{"compound": "MgGaON", "space_group": "Pca21", "method": "DFT (r2SCAN)", "strongest Raman line [cm-1]": 325, "strongest Raman line percent of area": 37, "strongest Raman line efficiency [×10⁻⁹ per cm per sr]": 76, "total Raman efficiency [×10⁻⁹ per cm per sr]": 210, "mean electronic permittivity": 4.03}